Simulation summary

1. ZrCoSi₂ (space group Immm), Nb incorporated on the Zr sublattice (14-fold site), 1/8 substitution: PET-OMat-S (machine-learned potential) energy of substitution 1.60 eV
2. Sr₂FeNbO₆ (space group P2₁/c): PET-OMat-S (machine-learned potential) (remark: not the ground state; doubtful) lowest optical phonon frequency at Γ (imaginary shown as negative) 22.56 1/cm
3. CaPt₂Ga₂ (space group I4/mmm), (100) surface plane, 6.1 Å thick: r2SCAN mean nearest-neighbor separation 2.612 Å, film thickness (nucleus to nucleus) 4.109 Å, shortest interatomic distance 2.475 Å
4. ordered Mg₀.₅Hg₀.₅Se (space group P1), Li incorporated on the Hg sublattice (site 1 of 2), 1/8 substitution: r2SCAN+SOC (remark: doubtful: it includes the strain energy of another functional's geometry) energy of substitution -0.70 eV